First-principles data

Formula, Theory, Remark, Result
trigonal CaSb2O6 (10-12) on top of tetragonal ZrO2 (001), r2SCAN+rVV10 with HSE06 band edges, -, valence band step from ZrO2 to CaSb2O6 0.376 eV; conduction band step from ZrO2 to CaSb2O6 -0.512 eV
F-43m GaSb(110) on F-43m ErNiSb(110), r2SCAN+rVV10 with HSE06 band edges, 4f levels left out, valence band step from ErNiSb to GaSb -0.273 eV; conduction band step from ErNiSb to GaSb -0.0556 eV
cubic SrO (100) on top of tetragonal SnO2 (100), r2SCAN+rVV10 with HSE06 band edges, -, valence band step from SnO2 to SrO 2.78 eV; conduction band step from SnO2 to SrO 4.70 eV
I-42d CuPN2(101) on C2/m SrBi2O4(100), r2SCAN+rVV10 with HSE06 band edges, -, valence band step from SrBi2O4 to CuPN2 0.286 eV; conduction band step from SrBi2O4 to CuPN2 0.0414 eV
cubic BaSe (100) on top of cubic AgBr (100), r2SCAN+rVV10 with HSE06 band edges, -, valence band step from AgBr to BaSe -0.424 eV; conduction band step from AgBr to BaSe 0.300 eV
hexagonal CuI (10-10) on top of monoclinic ZnWO4 (111), r2SCAN+rVV10 with HSE06 band edges, -, valence band step from ZnWO4 to CuI 3.38 eV; conduction band step from ZnWO4 to CuI 1.62 eV
cubic RbCl (100) on top of ferroelectric orthorhombic ZrO2 (100), r2SCAN+rVV10 with HSE06 band edges, -, valence band step from ZrO2 to RbCl 0.0754 eV; conduction band step from ZrO2 to RbCl 0.867 eV
"hexagonal WS2 (0001) on top of cubic GaAs (111)A, coincidence cell 3", r2SCAN+rVV10 with HSE06 band edges, -, valence band step from GaAs to WS2 -0.662 eV; conduction band step from GaAs to WS2 -0.464 eV
ferroelectric orthorhombic HfO2 (100) on top of tetragonal Ba4As2O (001), r2SCAN+rVV10 with HSE06 band edges, -, valence band step from Ba4As2O to HfO2 -3.64 eV; conduction band step from Ba4As2O to HfO2 1.26 eV
trigonal Er2O2Se (0001) on top of tetragonal HgI2 (001), r2SCAN+rVV10 with HSE06 band edges, 4f levels left out, valence band step from HgI2 to Er2O2Se 1.42 eV; conduction band step from HgI2 to Er2O2Se 2.62 eV
Pnma PbBi2S4(001) on F-43m CdS(110), r2SCAN+rVV10 with HSE06 band edges, -, valence band step from CdS to PbBi2S4 0.154 eV; conduction band step from CdS to PbBi2S4 -0.675 eV
trigonal ZrS2 (0001) on top of cubic Rb2SnCl6 (111), r2SCAN+rVV10 with HSE06 band edges, -, valence band step from Rb2SnCl6 to ZrS2 1.14 eV; conduction band step from Rb2SnCl6 to ZrS2 -0.960 eV
P63mc CdS(11-20) on I-42d CuGaS2(101), r2SCAN+rVV10 with HSE06 band edges, -, valence band step from CuGaS2 to CdS -0.844 eV; conduction band step from CuGaS2 to CdS -0.837 eV
cubic Cu3TaSe4 (110) on top of cubic ZnSe (110), r2SCAN+rVV10 with HSE06 band edges, -, valence band step from ZnSe to Cu3TaSe4 0.685 eV; conduction band step from ZnSe to Cu3TaSe4 0.738 eV
cubic SrTiO3 (100) on top of orthorhombic RuP2 (101), r2SCAN+rVV10 with HSE06 band edges, -, valence band step from RuP2 to SrTiO3 -2.36 eV; conduction band step from RuP2 to SrTiO3 -0.0726 eV
tetragonal BaTiO3 (110) on top of tetragonal BaSe3 (100), r2SCAN+rVV10 with HSE06 band edges, -, valence band step from BaSe3 to BaTiO3 -1.79 eV; conduction band step from BaSe3 to BaTiO3 -0.363 eV
rhombohedral Al4C3 (0001) on top of rhombohedral GeSb2Te4 (0001), r2SCAN+rVV10 with HSE06 band edges, -, valence band step from GeSb2Te4 to Al4C3 -0.0812 eV; conduction band step from GeSb2Te4 to Al4C3 1.83 eV
Pm-3m Ca3SnO(100) on Fm-3m LaP(100), r2SCAN+rVV10 with HSE06 band edges, -, valence band step from LaP to Ca3SnO 1.21 eV; conduction band step from LaP to Ca3SnO 1.37 eV
Immm RbO(011) on P-421m AgYTe2(100), r2SCAN+rVV10 with HSE06 band edges, -, valence band step from AgYTe2 to RbO 0.519 eV; conduction band step from AgYTe2 to RbO 2.58 eV
tetragonal MgF2 (100) on top of tetragonal AlGaAs2 (001) [zincblende (100)], r2SCAN+rVV10 with HSE06 band edges, -, valence band step from AlGaAs2 to MgF2 -6.93 eV; conduction band step from AlGaAs2 to MgF2 0.953 eV
Pmc21 InGaN2(010) [wurtzite (10-10)] on Fm-3m CaO(100), r2SCAN+rVV10 with HSE06 band edges, -, valence band step from CaO to InGaN2 0.971 eV; conduction band step from CaO to InGaN2 -2.75 eV
cubic PbS (110) on top of cubic BAs (110), r2SCAN+rVV10 with HSE06 band edges, -, valence band step from BAs to PbS 0.0341 eV; conduction band step from BAs to PbS -1.28 eV
perovskite GdScO3 (001) on top of cubic ScF3 (110), r2SCAN+rVV10 with HSE06 band edges, 4f levels left out, valence band step from ScF3 to GdScO3 3.40 eV; conduction band step from ScF3 to GdScO3 0.894 eV
tetragonal ZnGeP2 (100) on top of hexagonal ZnO (11-20), r2SCAN+rVV10 with HSE06 band edges, -, valence band step from ZnO to ZnGeP2 1.58 eV; conduction band step from ZnO to ZnGeP2 0.928 eV
cubic ZnSe (100) on top of tetragonal Hg2GeSe4 (001), r2SCAN+rVV10 with HSE06 band edges, -, valence band step from Hg2GeSe4 to ZnSe 0.512 eV; conduction band step from Hg2GeSe4 to ZnSe 1.73 eV
cubic BeS (110) on top of cuprite Cu2O (110), r2SCAN+rVV10 with HSE06 band edges, -, valence band step from Cu2O to BeS -1.68 eV; conduction band step from Cu2O to BeS 0.443 eV
Ia-3 Lu2O3(110) on Pnma GdAlO3(100), r2SCAN+rVV10 with HSE06 band edges, 4f levels left out, valence band step from GdAlO3 to Lu2O3 0.563 eV; conduction band step from GdAlO3 to Lu2O3 -0.557 eV
Fm-3m Ar(111) on P63/mmc InGaO3(0001), r2SCAN+rVV10 with HSE06 band edges, -, valence band step from InGaO3 to Ar -3.11 eV; conduction band step from InGaO3 to Ar 4.00 eV
"P42/mnm SnO2(110) on P-4m2 InGaP2(100) [zincblende (110)], fit 3", r2SCAN+rVV10 with HSE06 band edges, -, valence band step from InGaP2 to SnO2 -2.36 eV; conduction band step from InGaP2 to SnO2 -1.28 eV
orthorhombic RuP2 (101) on top of orthorhombic Pb2OClF (010), r2SCAN+rVV10 with HSE06 band edges, -, valence band step from Pb2OClF to RuP2 1.86 eV; conduction band step from Pb2OClF to RuP2 -0.427 eV
Pnnm CaCl2(010) on I4/mcm Ba3SiO5(112), r2SCAN+rVV10 with HSE06 band edges, -, valence band step from Ba3SiO5 to CaCl2 -2.89 eV; conduction band step from Ba3SiO5 to CaCl2 -0.783 eV
P63/mmc Mg3BN3(10-12) on P21/c La2SiO5(010), r2SCAN+rVV10 with HSE06 band edges, -, valence band step from La2SiO5 to Mg3BN3 2.31 eV; conduction band step from La2SiO5 to Mg3BN3 -1.36 eV